Calculated properties

Formula  Case  Method  Remark  Interlayer charge transfer (electrons moved from the lower to the upper layer) [×10¹² cm⁻²]
parallel-stacked bilayer MoS₂ in AbA BcB registry  1 GPa out-of-plane compression, bottom-to-top site notation, anions capitalized  r2SCAN+rVV10  not checked against measurements  2.29